When neutral Pt_{i} in trigonal BaPtBiO6 in No. 149 (27-site supercell, all Δμ = 0 relative to the elemental phases) is calculated with OFR2 (remark: doubtful: it includes the strain energy of another functional's geometry), the defect formation enthalpy ΔH_f is -1.5 eV.

We ran PET-MAD-S 1.6 (machine-learned potential) on neutral V_{Pt} (site 1 of 3) in tetragonal Sr2Pt4Zn3Ga in No. 115 (30-site supercell, all Δμ = 0 relative to the elemental phases) and found that its defect formation enthalpy ΔH_f is 1.4 eV.

We ran r2SCAN+SOC on neutral V_{Cu} (next to 1 Au, 1 In and 6 Sn) in rhombohedral Au2Cu3InSn6 in No. 148 (24-site supercell, all Δμ = 0 relative to the elemental phases) (remark: doubtful: it includes the strain energy of another functional's geometry) and found that its defect formation enthalpy ΔH_f is 0.1 eV.

We ran PBEsol on neutral V_{Ga} (site 2 of 3) in tetragonal La2Pd3AuGa4 in No. 115 (30-site supercell, all Δμ = 0 relative to the elemental phases) and found that its defect formation enthalpy ΔH_f is 1.8 eV.

When neutral V_{Te} (site 2 of 8) in rhombohedral ordered Cd0.375Zn0.625Te in No. 160 (48-site supercell, all Δμ = 0 relative to the elemental phases) is calculated with PET-OMat-S+D3(BJ) (machine-learned potential), the defect formation enthalpy ΔH_f is 2.7 eV.

When neutral V_{W} (next to 2 S and 4 Se) in monoclinic TaW3S5Se3 in No. 6 (24-site supercell, all Δμ = 0 relative to the elemental phases) is calculated with r2SCAN+D3(BJ)-ATM (remark: doubtful: it includes the strain energy of another functional's geometry), the defect formation enthalpy ΔH_f is 4.1 eV.

When neutral V_{Ga} (site 1 of 6) in triclinic ordered In0.25Ga0.75Te0.25Se0.75 in No. 1 (32-site supercell, all Δμ = 0 relative to the elemental phases) is calculated with optPBE-vdW (remark: doubtful: it includes the strain energy of another functional's geometry), the defect formation enthalpy ΔH_f is 1.6 eV.

We ran PBEsol on neutral V_{Tl} (5-fold site) in triclinic Tl2Se2O5 in No. 1 (27-site supercell, all Δμ = 0 relative to the elemental phases) (remark: doubtful) and found that its defect formation enthalpy ΔH_f is 2.0 eV.

When neutral V_{Ni} (9-fold site) in hexagonal YNi4Ga6 in No. 187 (33-site supercell, all Δμ = 0 relative to the elemental phases) is calculated with PBEsol, the defect formation enthalpy ΔH_f is 0.9 eV.

We ran PBEsol on neutral Hg_{Zn} (site 2 of 2) in monoclinic MgHg3Zn2S6 in No. 8 (36-site supercell, all Δμ = 0 relative to the elemental phases) and found that its defect formation enthalpy ΔH_f is 1.2 eV.

We ran HSE06 on a neutral H interstitial in Ta2O5 in Cmcm (42-atom cell, O-rich) (remark: doubtful: it includes the strain energy of another functional's geometry) and found that its defect formation enthalpy ΔH_f is 0.6 eV.

When neutral V_{Te} in tetragonal TiTe in No. 109 (36-atom cell, Ti-rich growth conditions) is calculated with r2SCAN+SOC, the defect formation enthalpy ΔH_f is 2.4 eV.

We ran PBEsol on neutral H_{i} in rhombohedral CaCuF6 in No. 148 (32-site supercell, all Δμ = 0 relative to the elemental phases) and found that its defect formation enthalpy ΔH_f is -2.7 eV.

We ran PBEsol on neutral Au_{Sc} in tetragonal ordered Mg1.5Zn0.5ScAu in No. 115 (32-site supercell, all Δμ = 0 relative to the elemental phases) and found that its defect formation enthalpy ΔH_f is 0.8 eV.

We ran PBEsol on a neutral Zr vacancy in ZrTi3Ge2 in I4mm (30-atom cell, from the pure elements) and found that its defect formation enthalpy ΔH_f is 4.0 eV.

When neutral V_{Ni} (4-fold site) in tetragonal Ca2Ni3GaGe4 in No. 115 (30-site supercell, all Δμ = 0 relative to the elemental phases) is calculated with LDA (remark: doubtful: it includes the strain energy of another functional's geometry), the defect formation enthalpy ΔH_f is 0.5 eV.

When neutral Ga_{P} (site 2 of 2) in tetragonal ordered GaP0.75Sb0.25 in No. 121 (32-site supercell, all Δμ = 0 relative to the elemental phases) is calculated with r2SCAN (remark: doubtful), the defect formation enthalpy ΔH_f is 2.0 eV.

We ran PBEsol+D3(BJ) on neutral V_{Se} (site 1 of 5) in triclinic ordered InGaSe2.5Te0.5 in No. 1 (30-site supercell, all Δμ = 0 relative to the elemental phases) (remark: doubtful: it includes the strain energy of another functional's geometry) and found that its defect formation enthalpy ΔH_f is 1.2 eV.

When neutral V_{Pb} (site 1 of 2) in rhombohedral Pb2TiSnO6 in No. 146 (30-site supercell, all Δμ = 0 relative to the elemental phases) is calculated with HSE06 (remark: doubtful: it relaxed to a cell whose proportions differ from the given one's by over 8%), the defect formation enthalpy ΔH_f is 4.6 eV.

We ran HSE06 on neutral Sn_{Ge} (next to 1 Ge, 1 Si and 2 Sn) in monoclinic SnGe5Si8 in No. 8 (28-site supercell, all Δμ = 0 relative to the elemental phases) (remark: doubtful: it includes the strain energy of another functional's geometry) and found that its defect formation enthalpy ΔH_f is 0.6 eV.

When neutral F_{i} in trigonal CsAgZrF6 in No. 149 (27-site supercell, all Δμ = 0 relative to the elemental phases) is calculated with PBEsol, the defect formation enthalpy ΔH_f is -1.3 eV.

We ran PBEsol on neutral Cu_{In} in trigonal Y3Cu2In3 in No. 157 (24-site supercell, all Δμ = 0 relative to the elemental phases) and found that its defect formation enthalpy ΔH_f is 1.0 eV.

When neutral V_{Cu} in a sheet of CuGeO3 (30-site supercell, all Δμ = 0 relative to the elemental phases) is calculated with r2SCAN (remark: not the ground state), the defect formation enthalpy ΔH_f is 3.2 eV.

When neutral V_{In} (site 2 of 3) in monoclinic ordered In0.375Ga0.25Al0.375As in No. 8 (48-site supercell, all Δμ = 0 relative to the elemental phases) is calculated with LDA (remark: doubtful: it includes the strain energy of another functional's geometry), the defect formation enthalpy ΔH_f is 3.3 eV.

When neutral P_{i} in orthorhombic In2GaP3 in No. 31 (24-site supercell, all Δμ = 0 relative to the elemental phases) is calculated with r2SCAN, the defect formation enthalpy ΔH_f is 3.3 eV.

When neutral B_{Rh} in cubic MgRh3B in No. 221 (35-site supercell, all Δμ = 0 relative to the elemental phases) is calculated with PBEsol, the defect formation enthalpy ΔH_f is 0.3 eV.

We ran LDA on neutral Al_{La} (7-fold site) in orthorhombic La2AlSi in No. 26 (32-site supercell, all Δμ = 0 relative to the elemental phases) (remark: doubtful: it includes the strain energy of another functional's geometry) and found that its defect formation enthalpy ΔH_f is 2.1 eV.

When a neutral Al vacancy in TiCoAl in I4mm (27-atom cell, from the pure elements) is calculated with r2SCAN+rVV10, the defect formation enthalpy ΔH_f is 3.1 eV.

When neutral V_{Na} in rhombohedral NaGdS2 in No. 166 (28-site supercell, all Δμ = 0 relative to the elemental phases) is calculated with PBEsol, the defect formation enthalpy ΔH_f is 3.4 eV.

When a neutral Se-on-Sb antisite (5-fold site) in KSb2Se4 in P-1 (28-atom cell, from the pure elements) is calculated with PBEsol, the defect formation enthalpy ΔH_f is 1.5 eV.

When neutral Ru_{La} in rhombohedral La2Ru3Ni in No. 166 (24-site supercell, all Δμ = 0 relative to the elemental phases) is calculated with OFR2 (remark: doubtful: it includes the strain energy of another functional's geometry), the defect formation enthalpy ΔH_f is 3.1 eV.

When neutral V_{Al} in rhombohedral YAlO3 in No. 167 (40-site supercell, all Δμ = 0 relative to the elemental phases) is calculated with PET-OMat-S (machine-learned potential), the defect formation enthalpy ΔH_f is 11.8 eV.